r2SCAN on a learned potential's paths run on hafnium tungsten selenide Hf9W4Se (P6_3/mmc), Se hopping between interstitial positions, path: the easiest finished: migration barrier Em = 2.53 eV
RPA+ on HSE06's orbitals run on tetragonal SnO, H hopping between interstitial positions, 1+ charge state (remark: this method missed its lab check) finished: barrier height for (0 0 1) in-plane migration = 0.50 eV
RPA+ on r2SCAN's orbitals run on orthorhombic YF3, Na hopping between interstitial positions, 1+ charge state (remark: this method missed its lab check) finished: activation energy for migration along [0 1 0] = 1.26 eV
r²SCAN run on zinc-blende ZnTe, S hopping between interstitial positions, 2- charge state (remark: this method missed its lab check) finished: 3D migration barrier = 1.05 eV
r²SCAN run on ordered ferroelectric Hf0.5Zr0.5O2, S hopping between interstitial positions, 2- charge state (remark: In r2SCAN a form with the displaced host atom further from the guest, or the host further rearranged, lies up to 0.2 eV below the lowest compact form) finished: migration energy for two-dimensional diffusion in the (0 1 0) plane = 1.27 eV, upper bound on the 3D migration barrier = 2.40 eV
r²SCAN run on anatase TiO2, Cu hopping between interstitial positions, 2+ charge state, unpaired electrons: 1 (remark: this method missed its lab check) finished: 3D migration barrier = 0.91 eV
r2SCAN on a learned potential's paths run on scandium indium oxide Sc2InO (Cmcm), O vacancy hopping, path: the easiest finished: migration barrier Em = 2.48 eV
RPA+ on HSE06's orbitals run on wurtzite ZnO, Li hopping between interstitial positions, 1+ charge state (remark: this method missed its lab check) finished: activation energy for migration along [0 0 1] = 0.68 eV